We ran a mean-field microkinetic model on r2SCAN+rVV10//rev-vdW-DF2 (worse than guessing on published processes) on thermally driven ALD of rhodium on Rh(211) with [Rh(η5-C5H5)(η2-C2H4)2] in the first half-cycle and O$_{2}$ in the second (doses: 10 Pa for 2 s then 100 Pa for 10 s, with 5 s purges) (remark: this model missed its lab check; every site acts as a step edge in the model; the precursor already loosens a ligand as it lands; the model has no sink for the precursor's carbon, so any that stays limits growth; saturation is unsure, as dense layers rebuild the surface; the slab's lower magnetic state isn't used; self-limited growth; the cycles swing, perhaps falsely, and their mean is taken) and found that its net growth per cycle (GPC) of Rh at 200 °C is 2.2 atoms/nm².